{"formula": "Ba₃FeO₄", "sg": "R-3c, No. 167", "case": "neutral Vac_O center (next to 1 Fe), simulation box of 32 atoms", "xc": "PBEsol+U", "total magnetization of the cell [μB]": 16, "maximum local spin moment [μB]": 3.574}
{"formula": "Mg₂BeCdS₄", "sg": "R3m, No. 160", "case": "Ag_Cd center (site 1 of 2), 1 out of 6", "xc": "r2SCAN+rVV10", "remark": "doubtful: the moment doesn't fit the electron count, so bands are partly filled on this k-mesh", "total magnetization of the cell [μB]": 0.534, "maximum local spin moment [μB]": 0.103}
{"formula": "LiZrMn₂Se₆", "sg": "P-3m1, No. 164", "case": "neutral Vac_Se center (next to 3 Zr), simulation box of 30 atoms", "xc": "DFT-r2SCAN", "remark": "doubtful", "total magnetization of the cell [μB]": 21.95}
{"formula": "thortveitite-type Sc₂Ge₂O₇", "case": "Li_Ge center, 12.5% Li substitution", "xc": "AM05", "total magnetization of the cell [μB]": 3, "maximum local spin moment [μB]": 0.642}
{"formula": "wolframite-type NiMoO₄", "case": "Sb_Ni center, 1 out of 4", "xc": "DFT-PBEsol", "total magnetization of the cell [μB]": 5, "maximum local spin moment [μB]": 1.366}
{"formula": "PbFCl-type CaHCl", "case": "Lu_Ca center, 1 out of 8", "xc": "DFT-PBEsol", "remark": "doubtful: the moment doesn't fit the electron count, so bands are partly filled on this k-mesh", "total magnetization of the cell [μB]": 0.703, "maximum local spin moment [μB]": 0.101}
{"formula": "RbAgZnSe₂", "sg": "C2/m, No. 12", "case": "Ni_Ag center, 1 out of 6", "xc": "SOGGA11", "total magnetization of the cell [μB]": 1, "maximum local spin moment [μB]": 0.757}
{"formula": "KTl₂Br₃", "sg": "C2/m, No. 12", "case": "Te_Br center (site 2 of 2), 1 out of 15", "xc": "DFT (LDA)", "total magnetization of the cell [μB]": 1, "maximum local spin moment [μB]": 0.215}
{"formula": "alpha-Na₃SbS₄", "case": "neutral Hᵢ center, simulation box of 32 atoms", "xc": "DFT-PBEsol", "total magnetization of the cell [μB]": 0.998, "maximum local spin moment [μB]": 0.194}
{"formula": "Cs₂PbCrCl₆", "sg": "I4/m, No. 87", "case": "Bi_Pb center, 1 out of 4", "xc": "HISS", "total magnetization of the cell [μB]": 17, "maximum local spin moment [μB]": 3.743}
{"formula": "PdSe6Cl2", "sg": "P21/c", "case": "Te substituting for Cl, 12.5% Te", "xc": "DFT (LDA)", "remark": "doubtful", "total magnetization of the cell [μB]": 0.362, "maximum local spin moment [μB]": 0.137}
{"formula": "CuAl₃As₂Se₂", "sg": "P-4m2, No. 115", "case": "S_As center, 1 out of 8", "xc": "MS0", "remark": "doubtful", "total magnetization of the cell [μB]": 0.480, "maximum local spin moment [μB]": 0.016}
{"formula": "Rb₂OsF₂Cl₄", "sg": "C2/m, No. 12", "case": "neutral Vac_Rb center, simulation box of 36 atoms", "xc": "DFT-PBEsol", "total magnetization of the cell [μB]": 9, "maximum local spin moment [μB]": 1.166}
{"formula": "2H-WS2", "sg": "P63/mmc", "case": "Si substituting for S, 1 in 16", "xc": "DFT (LDA)", "remark": "doubtful", "total magnetization of the cell [μB]": 0.188, "maximum local spin moment [μB]": 0.105}
{"formula": "tetragonal SiS2", "sg": "I-42d", "case": "Mg substituting for Si, 1 in 8", "xc": "DFT-PBEsol", "total magnetization of the cell [μB]": 1.998, "maximum local spin moment [μB]": 0.182}
{"formula": "W3MoSe4Te4", "sg": "P-6m2", "case": "neutral Se-on-Mo antisite, 48-atom cell", "xc": "rVV10", "remark": "doubtful", "total magnetization of the cell [μB]": 0.118, "maximum local spin moment [μB]": 0.065}
{"formula": "tetragonal spinel GeCu₂O₄", "case": "Cl_O center, 1 out of 16", "xc": "BEEF-vdW", "remark": "doubtful: the moment doesn't fit the electron count, so bands are partly filled on this k-mesh", "total magnetization of the cell [μB]": 0.736, "maximum local spin moment [μB]": 0.543}
{"formula": "rutile PbO₂", "case": "Rh_Pb center, 1 out of 8", "xc": "rSCAN", "remark": "doubtful", "total magnetization of the cell [μB]": 1.074}
{"formula": "zinc-blende InSb", "sg": "F-43m, No. 216", "case": "Ta_In center, 1 out of 16", "xc": "DFT-r2SCAN", "total magnetization of the cell [μB]": 2, "maximum local spin moment [μB]": 1.206}
{"formula": "Ga₂Al₂BN₅", "sg": "Imm2, No. 44", "case": "Si_N center (site 1 of 5), 10% Si substitution", "xc": "DD-r2SCANH", "remark": "doubtful", "total magnetization of the cell [μB]": 0.333, "maximum local spin moment [μB]": 0.176}
{"formula": "Co₅B₂P", "sg": "Fmmm, No. 69", "xc": "DFT-HSE06", "total magnetization of the cell [μB]": 27.11, "maximum local spin moment [μB]": 1.674}
{"formula": "CdSiP₂ chalcopyrite", "case": "Na_Cd center, 1 out of 8", "xc": "r2SCAN+D3(BJ)-ATM", "total magnetization of the cell [μB]": 0.952, "maximum local spin moment [μB]": 0.105}
{"formula": "Li₂PtH₆", "sg": "Fm-3m, No. 225", "case": "Fe_Pt center, 1 out of 8", "xc": "DFT (LDA)", "total magnetization of the cell [μB]": 2, "maximum local spin moment [μB]": 1.955}
{"formula": "Li₇TaO₆", "sg": "R3, No. 146", "case": "Zn_Li center (site 2 of 3), 1 out of 14", "xc": "r2SCAN+D3(BJ)-ATM", "total magnetization of the cell [μB]": 1, "maximum local spin moment [μB]": 0.110}